Q: What does r²SCAN+U give for RbMnHfF7 in Cmcm?
A: The conduction-band effective mass is 0.57 m₀.

Q: What does r²SCAN+U give for RbIn2UBr6 in R3?
A: The conduction-band effective mass is 2.20 m₀.

Q: What does r²SCAN give for CaCeN2 in R-3m?
A: The conduction-band effective mass is 8.90 m₀.

Task: estimate the r²SCAN+U result for Ba2CuMn2F14 in C2/c.
Answer: conduction-band effective mass 7.90 m₀

Q: What does r²SCAN+rVV10 give for Cs2Rb2BeAs2 in R-3m?
A: The conduction-band effective mass is 0.31 m₀.

Task: estimate the r²SCAN result for CaAg4F6 in P1.
Answer: conduction-band effective mass 0.58 m₀

Q: What does r²SCAN+rVV10 give for C9H8INO2S in P-1?
A: The conduction-band effective mass is 4.60 m₀.

Q: What does r²SCAN+rVV10 give for C4H22Cl3NdO10 in P-1?
A: The conduction-band effective mass is 0.67 m₀.

Task: estimate the r²SCAN result for RbZnPO4 in P2_1.
Answer: conduction-band effective mass 0.49 m₀

Q: What does r²SCAN give for AgRuCl6 in R-3?
A: The conduction-band effective mass is 1.90 m₀.

Task: estimate the r²SCAN result for RbNaTcO4 in I-4.
Answer: conduction-band effective mass 4.30 m₀

Task: estimate the r²SCAN+rVV10 result for Ba(PF6)2 in P-4m2.
Answer: conduction-band effective mass 0.65 m₀

Task: estimate the r²SCAN result for CrSbSe in P2_13.
Answer: conduction-band effective mass 1.70 m₀

Task: estimate the r²SCAN result for Rb2Ni2PdS4 in Fmmm.
Answer: conduction-band effective mass 1.30 m₀

Task: estimate the r²SCAN+rVV10 result for RbLi2(NH2)3 in Cmcm.
Answer: conduction-band effective mass 0.49 m₀

Task: estimate the r²SCAN result for Li2NpO3 in Cmmm.
Answer: conduction-band effective mass 7.00 m₀

Q: What does r²SCAN+rVV10 give for Li2PdI6 in P-31m?
A: The conduction-band effective mass is 1.90 m₀.

Q: What does r²SCAN give for SrPbTi2O6 in Amm2?
A: The conduction-band effective mass is 0.90 m₀.

Q: What does r²SCAN+rVV10 give for Cs3Cu2Br5 in Pnma?
A: The conduction-band effective mass is 0.37 m₀.

Task: estimate the r²SCAN+rVV10 result for Tl2BeSnTe4 in I-42m.
Answer: conduction-band effective mass 0.33 m₀

Task: estimate the r²SCAN result for Na2TlTaO4 in I-42m.
Answer: conduction-band effective mass 0.67 m₀

Task: estimate the r²SCAN result for TaFeOsAl in F-43m.
Answer: conduction-band effective mass 0.29 m₀

Q: What does r²SCAN+rVV10 give for Y2Te2S in Ibam?
A: The conduction-band effective mass is 0.41 m₀.

Q: What does r²SCAN give for SmCuW2O8 in P-1?
A: The conduction-band effective mass is 4.50 m₀.